Calculated properties

Crystal & Symmetry & Method & Resistivity at 300 K of a square wire 8 nm wide in r2SCAN [μΩ cm] \\
\hline
Re1 Rh3 W2 & #13 & r2SCAN meta-GGA & 23.2 \\
Ru2 Si2 Y1 & #139 & r2SCAN meta-GGA & 21.9 \\